Simulation summary

r²SCAN run on ordered Sn₀.₁₂₅Ge₀.₆₂₅Si₀.₂₅ [P3m1, No. 156] finished: density of states within about 0.4 eV of the Fermi level = 0.044 states/eV per atom
PBEsol run on RuIr₃O₈ [Cmmm, No. 65] finished: density of states within about 0.4 eV of the Fermi level = 0.469 states/eV per atom
revPBE run on Ti3Co3Ge2Si [P-6] finished: density of states within about 0.4 eV of the Fermi level = 0.730 states/eV per atom
r²SCAN run on Si4CGe3 [R3m], In substituting for Si (next to 4 Ge), 25% In finished: density of states within about 0.4 eV of the Fermi level = 0.155 states/eV per atom